hexagonal InAlS₃ (10-10) surface (P6₁); r2SCAN meta-GGA (remark: perhaps lowered by a distortion); surface energy 0.66 J/m2
orthorhombic RbInO₂ (0 1 1) surface (Pbca); r2SCAN meta-GGA; surface energy 0.81 J/m2
orthorhombic SrCaGe (1 0 1) surface (Pnma); r²SCAN+rVV10; surface energy 0.84 J/m2
triclinic Ca₅YWO₅NF₆ (1 -1 0) surface (P1); r²SCAN+rVV10; surface energy 0.93 J/m2
trigonal La₂RuIr₃ (0001) surface (P-3m1); r²SCAN+rVV10; surface energy 1.87 J/m2
rhombohedral Ni₃Pd₂Ga₁₀ (01-12) surface (R-3m), nonmagnetic calculation; r2SCAN meta-GGA; surface energy 1.08 J/m2
monoclinic ordered Ba₁.₅Sr₀.₅Si (1 0 1) surface (P2₁/m); DFT (PBEsol) (remark: perhaps lowered by a distortion); surface energy 0.56 J/m2
PtP4F12 (I-43m), (211) surface; r²SCAN+rVV10; surface energy 0.12 J/m2
tetragonal Tb₅Ag₂Sb (1 0 2) surface (I4/mcm); r²SCAN+rVV10; surface energy 1.24 J/m2
LiRh5In6 (Pmmn), (001) surface; r²SCAN+rVV10; surface energy 1.24 J/m2
Ca3TeO6 (P21/c), (11-1) surface; r2SCAN meta-GGA; surface energy 1.33 J/m2
monoclinic Rb₂Hf₅TaN₉ (0 1 0) surface (Cm); r2SCAN meta-GGA; surface energy 1.79 J/m2
tetragonal ThMo₂O₈ (1 0 1) surface (P4/nnc); r2SCAN meta-GGA; surface energy 0.33 J/m2
hexagonal CaTbPd₂P₂ (11-28) surface (P6₃/mmc); r2SCAN meta-GGA; surface energy 1.16 J/m2
cubic ScCuAl₂ (3 1 1) surface (Fm-3m), alternative termination; r2SCAN meta-GGA (remark: perhaps lowered by a distortion); surface energy 0.82 J/m2
tetragonal Mn₃GaGe₄ (1 0 2) surface (P-4n2); r2SCAN meta-GGA (remark: perhaps lowered by a distortion); surface energy 0.98 J/m2
tetragonal Bi₂NiO₄ (0 0 1) surface (P4/ncc), nonmagnetic calculation; r²SCAN+U; surface energy 0.52 J/m2
KBa15Sr7GdAs16 (P1), (01-1) surface; r2SCAN meta-GGA (remark: perhaps lowered by a distortion); surface energy 0.47 J/m2
tetragonal CdBeTe₂ (1 1 0) surface (I-42d); r²SCAN+rVV10; surface energy 0.45 J/m2
monoclinic CsHf₃ZrN₅ (0 0 1) surface (Pm); r²SCAN+rVV10; surface energy 0.12 J/m2
orthorhombic La₂MgO₄ (2 0 1) surface (Pbam); r2SCAN meta-GGA; surface energy 0.64 J/m2
tetragonal LaPd₃Si (1 0 0) surface (P4mm); r2SCAN meta-GGA; surface energy 1.35 J/m2
tetragonal Ga₂GeTe (1 0 2) surface (I-42d); r²SCAN+rVV10; surface energy 0.76 J/m2
monoclinic Tl₂ThTe₃ (1 0 0) surface (P2₁/m); r²SCAN+rVV10; surface energy 0.25 J/m2